Simulation summary

Nb2S5 [P2/m] by PBEsol => electronic density of states near the Fermi level (within about 0.2 eV) 0.580 states/eV per atom